| crystal | system | theory | remark | energy of molecular adsorption, with negative values meaning bound [eV] |
|---|---|---|---|---|
| a-SiO2 (4.1 OH/nm²) | RuO4 adsorbed on a full inhibitor layer of octylphosphonic acid (bound by OctPO3H2 + OH* → PC8H18O3* + H2O; 4.1 per nm²), surface cell area 1.45 nm² | optB88-vdW//r2SCAN+rVV10 | not checked against measurements; one patch of a glass that a learned potential made; the slab has a lower form | -0.66 |
| amorphous Si3N4 with 4.3×10¹⁴ cm⁻² NH2 and 4.3×10¹⁴ cm⁻² NH | tetrakis(dimethylamido)hafnium adsorbed, surface cell area 1.16 nm² | ωB97M-V//r2SCAN+rVV10 | not checked against measurements; one patch of a glass that a learned potential made; the adsorbed molecule has a nearly broken bond; the slab has a lower form | -1.46 |
| clean ruthenium (0001) surface | bis(acetylacetonato)dicarbonylruthenium adsorbed on a full inhibitor layer of aniline (bound by aniline → C6H6N* + ½ H2; 1.9 per nm²), surface cell area 1.57 nm² | optB88-vdW//r2SCAN+rVV10 | not checked against measurements | -2.05 |
| clean tungsten (110) surface | MoCl5 adsorbed on a full inhibitor layer of 1,2-ethanedithiol (bound by ethanedithiol → C2H4* + 2 S* + H2; 2.0 per nm²), less one molecule per cell,, surface cell area 1.48 nm² | rev-vdW-DF2//r2SCAN+rVV10 | not checked against measurements; the inhibitors move aside, over an unknown barrier | -5.07 |